Crystal & Space group & Functional & Formation enthalpy [eV per atom] \\
\hline
Hf3Pd2Zr & P4mm, no. 99 & r2SCAN & -0.51 \\
Ru3Sc3SiSn2 & P-62m, no. 189 & r2SCAN & -0.76 \\
Ga2I4RbTl & P2/m, no. 10 & r2SCAN+rVV10 & -0.72 \\
La2AcGaN4 & Cmcm & r2SCAN & -1.23 \\
BaSr2Ca6 & P42/mnm & r2SCAN & 0.03 \\
Au7Sc2Zn12 & P-3, no. 147 & r2SCAN & -0.32 \\
CdCs2Sn & Cmcm, no. 63 & r2SCAN & -0.30 \\
C11H16N2O3 & P-1 & r2SCAN+rVV10 & -0.29 \\
As3Cr3K2 & Amm2, no. 38 & r2SCAN & -0.45 \\
In11Ir6La5 & Cmmm, no. 65 & r2SCAN & -0.68 \\
Ru4Zn3 & I4/mmm & r2SCAN & -0.05 \\
K2Mo2O3(O2)4·4H2O & P-1, no. 2 & r2SCAN & -1.28 \\
Sc2PTe & R3m & r2SCAN & -1.54 \\
AcAl2Hg2 & P4/nmm, no. 129 & r2SCAN & -0.44 \\
Sr2Mg4Pt3 & P-62m & r2SCAN & -0.78 \\
Ba5Zn & C2/m, no. 12 & r2SCAN & -0.05 \\
BaCl6PbSn & P42nm, no. 102 & r2SCAN+rVV10 & -1.79 \\
Ca3PdPt8 & R-3m & r2SCAN & -0.78 \\
Rh4Ti & I4/m, no. 87 & r2SCAN & -0.47 \\
Pd2Sc2Zn & Immm, no. 71 & r2SCAN & -0.76 \\
La2Rh4Si3Ti & P-4m2, no. 115 & r2SCAN & -1.06 \\
SeTeTi2 & P21/c, no. 14 & r2SCAN & -1.01 \\
Sr12MgAg6 & Im-3 & r2SCAN & -0.17 \\
Zr3RuRh2 & P4/mmm & r2SCAN & -0.77 \\
K4AuOBr & Cmcm & r2SCAN+rVV10 & -1.14 \\
FeInO & P4/mmm, no. 123 & r2SCAN+rVV10 & -0.67 \\
Cu2AuGeSe4 & I-42m & r2SCAN & -0.22 \\
EuIn2Ni & Cmcm, no. 63 & r2SCAN & -0.46 \\
Y6Bi3As2Te & C2/m & r2SCAN+rVV10 & -1.44 \\
LiNa3Se6Ti2 & C2/m, no. 12 & r2SCAN & -1.36 \\
Ru2Sn3 & P-4c2, no. 116 & r2SCAN & -0.15 \\
Ni3RhSn4Sr2 & P-4m2, no. 115 & r2SCAN & -0.46 \\